First-principles data

According to PBE0-D3(BJ)//ωB97X-D3(BJ), the gas-phase silylation MoI4 + SiH4 → Mo(SiH3)I3 + HI (remark: not checked against measurements) has an enthalpy change of the reaction at 298 K of 98.0 kJ mol⁻¹.

According to rev-vdW-DF2, the SiHCl₃(a) → SiCl₃(a) + H(a) step on the C49-TiSi₂(021) slab terminated by Si (bulk cell with a < c < b) (remark: this method missed its lab check) has an E_a from the adsorbed reactant of 0.18 eV and an E_TS − E(gas-phase reactant) of -0.16 eV.